compound	system	theory	Wiberg bond order from Mo to the ligand's O on N	Wiberg bond order from Mo to the ligand's carbonyl O	lowest Wiberg bond order from Mo to oxo	highest Wiberg bond order from Mo to oxo	Wiberg bond order from Mo to hydroxide	Wiberg bond order from Mo to water
[MoO₂(C₂H₄NO₂)(OH)(H₂O)] species in an aqueous medium	distorted octahedral, singlet, ligand bound by 1 O on N and 1 carbonyl O, protonated at amide N; ligand, in any protonation state: acetohydroxamate	ωB97M-V/SMD//B3LYP-D4 with no outer waters	0.55	0.30	1.71	1.72	0.78	0.14